{"compound": "monoclinic HfO2", "space_group": "P21/c", "system": "Fe-for-Hf substitution, net spin 5 μB at charge -1 and 4 μB at charge -2", "method": "DD-r2SCAN", "remark": "such values missed their lab check", "PL band width W(0 K) for electron capture by the -1 state [eV]": 0.56}